Computed values

Q: What does transition-state theory on RPBE-D3(0) on r²SCAN+rVV10 geometries give for Br/graphene (single atom, free-standing sheet, C₆-ring vacancy with its 6 edge atoms replaced by N) (remark: not checked against measurements; rough, by a factor of ten or more; no tunnelling)?
A: The base-10 logarithm of the through-sheet barrier-crossing rate in s⁻¹ (from the landing position, 25 °C) is 2.2 and the base-10 logarithm of the through-sheet barrier-crossing rate in s⁻¹ (from the landing position, 400 °C) is 7.7.